AM05 gives Ru6Al5Sn (Cmmm) a density of electronic states g(E) within roughly 0.4 eV on either side of the Fermi level of 0.712 states/eV per atom.
hybrid DFT (HSE06) gives Ni6HfGe4 (P-6m2) a density of electronic states g(E) within roughly 0.4 eV on either side of the Fermi level of 0.347 states/eV per atom.